Task: estimate the r²SCAN+rVV10 result for one calcium atom on free-standing monolayer 1H-WS2 with oxygen in place of one sulfur of the upper face (adsorption minimum, atom coming from beneath the sheet) (remark: the spin state depends on the k-mesh).
Answer: atomic moment of calcium by Hirshfeld analysis 0.67 μ_B and total spin magnetic moment 0.0 μ_B